Simulation summary

LDA run on AuGaSe2 (P3m1, no. 156) finished: density of states within about 0.2 eV of the Fermi level = 0.330 states/eV per atom, mean Fermi velocity = 3.144 10⁵ m/s
r2SCAN run on BaTlVO4 (Pnma) finished: net moment = 0.00 μB per atom
revPBE+SOC run on bcc Ag finished: density of states within about 0.2 eV of the Fermi level = 0.281 states/eV per atom, mean Fermi velocity = 13.80 10⁵ m/s
PBE run on HfZrO4 (P4/nbm, no. 125) finished: energy of formation = -3.45 eV per atom